* diamond cubic Si in Fd-3m, interstitial Fe next to interstitial H, charge +2, spin 3/2, about Cs symmetry, nucleus: Si with 4 Si at 2.34 to 2.36 Å, 4.79 Å from the atom with the most spin, mean of 2 alike: r²SCAN on HSE06 geometries spin density integrated over the atom's Voronoi cell 0.019 electrons